First-principles data

Al5Pt4Rh (1 0 1) surface (P4/m), film thickness 11.3 Å
functional: HISS
work function: 4.67 eV

AuInLaZn2 (1 0 0) surface (I-4m2), film thickness 6.5 Å
functional: DFT (PBEsol)
work function: 3.65 eV